Hf (space group Im-3m) by MN15-L → density of states within about 0.4 eV of the Fermi level 1.875 states/eV per atom